Calculated properties

[AM05] Mg3MnO4 [Cmmm, no. 65], using the Mg3CuO4 cell parameters: magnetization M = 0.62 μB/atom